Within DFT (r2SCAN), F on O's site in amorphous Ga-Zn oxide (Ga:Zn = 1:5) (charge -1, as a fluoride ion, with two electrons trapped near it, with F bonded to Zn at 2.03 Å, Zn at 2.06 Å, Zn at 2.15 Å) (remark: a learned potential made the glass; the ion has left its site, so it's more like an interstitial near a neutral vacancy) is found to have a highest harmonic frequency from a partial Hessian of the defect atoms only of 358 cm^-1 and a Bader partial charge on that fluorine of -0.79 e.
An O atom (bonded to 1 Al at 1.84 Å and 2 Hf at 2.01 to 2.15 Å; bonded to the added Al; 4.4 Å into the amorphous HfO2 from the electrode's outer plane) at Al on N's site (2.6 Å into the amorphous HfO2 from the electrode's outer plane) in a stack of TiN(001)–amorphous HfO2–TiN(001) junction was studied in r2SCAN ΔSCF (remark: atoms' shifts narrowly missed their lab check; one small model of the interface; the stack has a lower, rebuilt form; includes a wider rearrangement of the stack; atoms move off their sites), where its change in the same atom's O 1s binding energy on introducing the defect equals 1.22 eV.